Calculations on pre-perovskite PbTiO3 (I4/m) (-3% biaxial strain in the (001) plane) with PBE yield an energy relative to the unstrained structure of 8.022 meV/atom and a mean in-plane normal stress in the tension-positive convention of -2.672 GPa. With PBE+D3(BJ), we obtain for SbSI (Pnma) (+2.25% uniaxial strain along [001], other dimensions held) an energy relative to the unstrained structure of 1.211 meV/atom and a tension-positive uniaxial stress of 0.610 GPa. With GFN1-xTB (tight binding), we obtain for a sheet of C (+0.5% uniaxial strain in its plane, at right angles to a shortest lattice vector) (remark: doubtful: the k-mesh, or the interpolation on it, may be too coarse) an energy relative to the unstrained structure of 0.526 meV/atom and a uniaxial membrane stress (negative in compression) of 1.508 N/m. Calculations on hexagonal close-packed Pt (+3% biaxial strain in the (0001) plane) with MACE-MPA-0 (machine-learned potential) yield an energy relative to the unstrained structure of 25.43 meV/atom and a mean in-plane normal stress in the tension-positive convention of 7.650 GPa.